First-principles data

When CaLuHg$_6$ (P-6m2, No. 187) is calculated with the bands' velocities (r²SCAN, with PBEsol's spin-orbit correction), the unscreened plasma frequency (r2SCAN, spin-orbit corrected where applicable) is 5.21 eV.

When Hf$_3$TiN$_4$ (R-3m, No. 166) is calculated with the bands' velocities (r²SCAN, with PBEsol's spin-orbit correction), the unscreened plasma frequency (r2SCAN, spin-orbit corrected where applicable) is 6.95 eV.

We ran the bands' velocities (r²SCAN, with PBEsol's spin-orbit correction) on TaVW (Imma, No. 74) and found that its unscreened plasma frequency (r2SCAN, spin-orbit corrected where applicable) is 4.21 eV.

We ran the bands' velocities (r²SCAN, with PBEsol's spin-orbit correction) on Ti$_3$Os$_2$Zn (P4/mmm, No. 123) and found that its unscreened plasma frequency (r2SCAN, spin-orbit corrected where applicable) is 1.83 eV.

When HfAl4C4 (P-3m1) is calculated with the bands' velocities (r²SCAN, with PBEsol's spin-orbit correction), the unscreened plasma frequency (r2SCAN, spin-orbit corrected where applicable) is 1.73 eV.

When Hf2Ti3C4 (C2/m) is calculated with the bands' velocities (r²SCAN, with PBEsol's spin-orbit correction), the unscreened plasma frequency (r2SCAN, spin-orbit corrected where applicable) is 3.49 eV.

We ran the bands' velocities (r²SCAN, with PBEsol's spin-orbit correction) on CaHf$_3$N$_4$ (R-3m, No. 166) (spin-orbit: if heavy) and found that its unscreened plasma frequency (r2SCAN, spin-orbit corrected where applicable) is 4.98 eV.

When HfZr$_3$C$_4$ (Pm-3m, No. 221) is calculated with the bands' velocities (r²SCAN, with PBEsol's spin-orbit correction), the unscreened plasma frequency (r2SCAN, spin-orbit corrected where applicable) is 3.05 eV.